Simulation summary

InTe [R3m, #160]
functional: r2SCAN + SOC
remark: The undoped crystal's own electrons and holes change the coefficient by 10 μV/K or more up to 10¹⁸ per cm³ at 900 K, and the second set's often at heavier doping and lower temperature too. Those values hang on the gap, and on giving electrons and holes the same relaxation time. r2SCAN usually makes a gap too narrow. HSE06 gives these bands a gap of 0.90 eV
thermopower of the undoped material at 300 K assuming DOS-proportional scattering: 683 μV K⁻¹